[mBJ] rhombohedral ZrSiC₂ [R3m], +0.75% [0001] uniaxial strain: electron effective mass = 0.54 mₑ